orthorhombic FeNi2Pt in #25 was studied in SevenNet-l3i5 (machine-learned potential), where its lowest q = 0 optical phonon frequency ν_opt (minus sign if imaginary) equals 56.57 cm⁻¹. trigonal P2PbSi in #156 was studied in PET-MAD-S 1.6 (machine-learned potential), where its lowest q = 0 optical phonon frequency ν_opt (minus sign if imaginary) equals 67.00 cm⁻¹. Within DFT-PBEsol, a 2D slab of Al2S4Zn is found to have a lowest q = 0 optical phonon frequency ν_opt (minus sign if imaginary) of 43.55 cm⁻¹. zinc-blende GaP in F-43m (+2% uniaxial strain along [110], other dimensions held) was studied in DFT (LDA), where its lowest q = 0 optical phonon frequency ν_opt (minus sign if imaginary) equals 356.1 cm⁻¹. Within MACE-MPA-0 (machine-learned potential), rhombohedral AlGaSe3 in #167 is found to have a lowest q = 0 optical phonon frequency ν_opt (minus sign if imaginary) of -71.58 cm⁻¹. Within DFT-PBEsol, half-Heusler GePtTi ((001) biaxial strain, ε∥ = +1.6%, ε⊥ = 0) is found to have a lowest q = 0 optical phonon frequency ν_opt (minus sign if imaginary) of 185.0 cm⁻¹, an average high-frequency dielectric constant of 19.79 and an isotropically averaged refractive index n(λ → ∞) of 4.449. Within DFT-PBE, tetragonal WSi2 in I4/mmm (-1.6% biaxial strain in the (001) plane) is found to have a lowest q = 0 optical phonon frequency ν_opt (minus sign if imaginary) of 271.9 cm⁻¹. Within MACE-MPA-0 (machine-learned potential), orthorhombic As4BSb3 in #38 (remark: doubtful: it relaxed to a cell whose proportions differ from the given one's by over 8%) is found to have a lowest q = 0 optical phonon frequency ν_opt (minus sign if imaginary) of 15.12 cm⁻¹. Li3Al2Bi2 in C2/m was studied in PET-MAD-S 1.6 (machine-learned potential), where its lowest q = 0 optical phonon frequency ν_opt (minus sign if imaginary) equals 14.58 cm⁻¹. orthorhombic HfO6Pb2Ti in #25 was studied in MACE-MPA-0 (machine-learned potential), where its lowest q = 0 optical phonon frequency ν_opt (minus sign if imaginary) equals -48.26 cm⁻¹. trigonal CdHgMgSe3 in #156 was studied in DFT-PBEsol, where its lowest q = 0 optical phonon frequency ν_opt (minus sign if imaginary) equals 23.46 cm⁻¹. Within PET-MAD-S 1.6 (machine-learned potential), hexagonal close-packed Ta is found to have a lowest q = 0 optical phonon frequency ν_opt (minus sign if imaginary) of -50.42 cm⁻¹. Within MACE-MPA-0 (machine-learned potential), CdZnSeTe in R3m (+2.4% biaxial strain in the (10-10) plane, other dimensions held) is found to have a lowest q = 0 optical phonon frequency ν_opt (minus sign if imaginary) of 39.01 cm⁻¹. orthorhombic KNbO3 (-2% [100] uniaxial strain) was studied in DFT-PBE, where its lowest q = 0 optical phonon frequency ν_opt (minus sign if imaginary) equals 169.2 cm⁻¹ and its average high-frequency dielectric constant equals 4.890. Measurements on unstrained KNbO3 (Amm2) find an electronic permittivity of 4.69. Within DFT-PBE, tetragonal Al2O6PbSn in #123 is found to have a lowest q = 0 optical phonon frequency ν_opt (minus sign if imaginary) of -191.4 cm⁻¹. Within DFT (r2SCAN), trigonal As3BGa2 in #156 (under biaxial strain of +2% in the (0001) plane) is found to have a lowest q = 0 optical phonon frequency ν_opt (minus sign if imaginary) of 60.49 cm⁻¹.